rev-vdW-DF2 predicts that the reaction Ru(C2H5)Cp(CO)2* → Ru(CH3CH)Cp(CO)2* + H* on Ru(0001) precovered with 5.0 C2H5 per nm² (1.59 nm² cell) (remark: the layer rearranges into a higher form than its reference, and a lower one may exist; the search may have missed a lower arrangement of the layer) has a C–H distance in the transition state, breaking bond of 1.50 Å, an imaginary frequency of the transition state (magnitude, rigid slab) of 566 cm^-1, a q_ads(TS), net Bader charge of -0.97 e and a zero-point energy correction to the forward activation energy of -0.15 eV.
r²SCAN-D4/SMD//B3LYP-D4 predicts that the aqueous cleavage of the Si-O bond of SiF3-OGa(OH)2(H2O) (a cluster model of a silicate of Ga) by F⁻ (3 further explicit waters, etchant at 1 mol/L, associative path) (remark: this method missed its lab check; the metal has fewer neighbors than in many solids, so may react far more easily than its film; the metal may hold too few waters; forms with a further bridge, which can be much lower, were left out) has a Gibbs free energy barrier at 25 °C (largest rise from the reactants or any preceding minimum) of 29.6 kJ/mol and a common logarithm of the transition-state theory (TST) rate per bond per second in 1 molar etchant at 25 °C of 7.6.
HSE06 at r²SCAN's lattice predicts that N on O's site next to Si on Y's site in cubic Y2O3 (Ia-3) (charge -2, C1 symmetry, local vibrational mode: the 3rd highest of 3, mainly a stretch of O-Si) (remark: its lab check passed, but had no case like this) has a ν_harm of 667 cm^-1.
harmonic transition-state theory on RPBE//rev-vdW-DF2 gives Mo(C6H6)2(a) → Mo(C6H6)(a) + C6H6(a) on Mo(110) precovered with 9.1 × 10¹⁴ NH/cm² (1.75 nm² surface supercell) (remark: the layer has a lower arrangement that the search missed; the barrier may be too high, as the path starts above the reactants' lowest state; the saddle has no imaginary mode on a rigid slab; any barrier to entering the layer is left out; DFT didn't follow the whole path; may be too fast, as any rise to the separated fragments isn't counted) a log₁₀ of the reaction probability per gas-surface collision at 300 °C, without blocking by the layer of -22.9.
LAK on r²SCAN geometries gives a Zn atom (bonded to 4 O; 2.51 Å from the defect) at interstitial H (charge -1; as a hydroxyl; nearest metals Zn at 2.4 Å, Zn at 2.5 Å, Ga at 2.6 Å, Zn at 2.7 Å and Ga at 2.9 Å) in a-GaZnO (Ga:Zn = 1:1) (remark: such values missed their lab check; a learned potential made the glass; metals trap two of the electrons) a zinc-67 quadrupolar coupling C_Q of 24.8 MHz.
B3LYP-D4/C-PCM predicts that cleavage of the Si-O bond of Si(CH3)2-O by H3PO4 in aqueous solution, ring Si(CH3)2O(SiH2O)2 (cluster model of a low-k organosilicate) (3 extra explicit H2O, [etchant] = 1 M, direct route, no adduct) (remark: this method missed its lab check) has a Gibbs energy change at 25 °C on going from the structure at the foot of the ωB97M-V barrier to the one at its top of 103.0 kJ/mol.
PBEsol on HSE06 geometries gives a Si vacancy defect neighboring a N-on-C substitution (Vac_Si–N_C) in 3C-SiC (3C polytype, charge -1, spin 1, about C3v symmetry, nucleus: Si with 4 C at 1.87 to 1.89 Å, 4.64 Å from the atom with the most spin, mean of 3 alike) (remark: the isotropic part lacks core polarization) an isotropic hyperfine constant a(²⁹Si) of -1.68 MHz and an anisotropic HF interaction constant b for ²⁹Si (defined by A∥ = a + 2b) of -0.37 MHz.
HSE06 (partly with r²SCAN force constants) + T-matrix and Boltzmann transport gives Fe on In's site in ZnInGaO4 (R3m) (ordered model, neutral, 5 unpaired electrons, 1e20 defects/cm³, 300 K, relaxation-time approximation) (remark: the same calculation in r2SCAN missed its lab check; leaves out scattering by the defect's spin or reorientation; the real, disordered material conducts heat much less well) a phonon mean free path ℓ at which the normalised accumulated κ is 50% of 160 nm.